Computed values

HISS predicts that a complex of an O vacancy and an Al atom occupying a Zn lattice site (V_O–Al_Zn) in InGaZnO4 [No. 10] (cation-ordered structure, O site coordinated by 3 In + 1 Zn (mean distance 2.12 Å), total magnetic moment 0 μB for q = +3 and 1 μB for q = +2) (remark: one charge is never the lowest (negative U); the pair isn't bound at some charges; this method missed its lab check) has a transition level above valence band (+3/+2) of 3.22 eV and a transition level below conduction band (+3/+2) of 0.82 eV. HISS predicts that a Cr atom occupying an Al lattice site (Cr_Al) in corundum (Al2O3) (total magnetization (μB): 3 for q = 0, 4 for q = -1) (remark: this method missed its lab check) has a transition level above valence band (0/-1) of 6.35 eV and a transition level below conduction band (0/-1) of 3.10 eV. DD-RSH-CAM gives a P interstitial (P_i) in wurtzite AlN (remark: a lower state may be missing; an unsure finite-size correction; this method missed its lab check) a transition level above valence band (+5/+3) of 1.85 eV and a transition level below conduction band (+5/+3) of 4.55 eV. r2SCAN with HSE06 band edges predicts that a H atom occupying a N lattice site (H_N) in YAl3N4 [No. 8] (ordered alloy, substitution at a 2a site surrounded by 2 aluminum and 2 yttrium atoms, on average 1.99 Å away) (remark: the host's gap may be too narrow) has a transition level above valence band (+2/+1) of 2.00 eV, a transition level below conduction band (+2/+1) of 1.71 eV, a transition level above valence band (+1/0) of 2.56 eV and a transition level below conduction band (+1/0) of 1.15 eV. DFT-HSE06 predicts that an in-plane V_S–V_S divacancy in free-standing monolayer 1T-HfS2 (remark: a shallow level, mostly set by the cell's size; depends on the cell's size; such values missed their lab check) has a transition level above valence band (+2/+1) of 1.58 eV, a transition level below conduction band (+2/+1) of 0.60 eV, a transition level relative to the vacuum level (+2/+1) of -5.48 eV, a transition level above valence band (+1/0) of 1.92 eV, a transition level below conduction band (+1/0) of 0.27 eV and a transition level relative to the vacuum level (+1/0) of -5.14 eV. DFT-r2SCAN predicts that interstitial O in amorphous In-Ga oxide (In:Ga = 1:2) (at a site where it rests at charge 0 as a peroxide ion, with O bonded to Ga at 1.90 Å, Ga at 1.97 Å, and O bonded to In at 2.15 Å, In at 2.26 Å) (remark: a learned potential made the glass; not checked against measurements, and a related check on crystals missed; one site in one model) has a transition level above valence band (0/-2) of 0.72 eV. r2SCAN with HSE06 band edges gives a Cr atom occupying a Zn lattice site (Cr_Zn) in cubic ZnSe (remark: less sure for a partly filled d or f shell; a charge may not be stable; the host's gap may be too narrow; this method missed its lab check) a transition level above valence band (+2/+1) of 0.04 eV and a transition level below conduction band (+2/+1) of 2.38 eV. G0W0@r2SCAN + r2SCAN relaxation energies gives Cd on Pb's site in PbZrO3 [Pbam] (on the 4h site with 8 O neighbours at a mean 2.73 Å) (remark: may be too deep; the host's gap is unsure; not converged with the cell's size; not checked against measurements) a transition level above valence band (0/-2) of 3.24 eV. r2SCAN+rVV10 with HSE06 band edges predicts that a C interstitial (C_i) in Te-I (remark: an unsure finite-size correction; a lower state may be missing; spin-orbit coupling matters here, and is left out; a charge may not be stable; this method missed its lab check) has a transition level above valence band (-1/-2) of 0.58 eV and a transition level below conduction band (-1/-2) of 0.03 eV. r2SCAN with HSE06 band edges gives interstitial Zn in Dy2O3 [Ia-3] (remark: a lower state may be missing; a charge may not be stable; the host's gap may be too narrow; 4f levels left out) a transition level above valence band (-1/-2) of 5.26 eV and a transition level below conduction band (-1/-2) of 0.20 eV. DD-r2SCAN gives interstitial Si in 4H-SiC [P63mc] (net spin 1 μB at charge +3 and 0 μB at charge +2) (remark: one charge is never the lowest (negative U)) a transition level above valence band (+3/+2) of 1.05 eV and a transition level below conduction band (+3/+2) of 2.45 eV. DFT-r2SCAN gives Re on Si's site in β-Si3N4 [P63/m] (net spin 1 μB at charge -4 and 2 μB at charge -5, in a metastable form at charge -4) (remark: one charge is never the lowest (negative U); a lower electronic state was found; an unsure charge correction; this method missed its lab check) a transition level above valence band (-4/-5) of 3.85 eV and a transition level below conduction band (-4/-5) of 1.14 eV. r2SCAN+rVV10 predicts that S_O point defect in suspended monolayer SnO (remark: an unsure charge correction; such values missed their lab check) has a transition level above valence band (-1/-2) of 3.39 eV, a transition level below conduction band (-1/-2) of 0.03 eV and a transition level relative to the vacuum level (-1/-2) of -2.46 eV. DD-RSH-CAM gives Ge on Li's site in ferroelectric LiTaO3 [R3c] a transition level above valence band (+3/+1) of 4.94 eV and a transition level below conduction band (+3/+1) of 1.68 eV. DD-r2SCAN gives a Rh atom occupying a Hf lattice site (Rh_Hf) in monoclinic HfO2 (total magnetization (μB): 0 for q = -1, 1 for q = -2) a transition level above valence band (-1/-2) of 4.51 eV and a transition level below conduction band (-1/-2) of 2.07 eV. DD-RSH-CAM predicts that a Mg atom occupying a Ge lattice site (Mg_Ge) in zinc-blende GeSi (remark: a charge may not be stable) has a transition level above valence band (0/-1) of 0.47 eV, a transition level below conduction band (0/-1) of 0.53 eV, a transition level above valence band (-1/-2) of 0.66 eV and a transition level below conduction band (-1/-2) of 0.34 eV.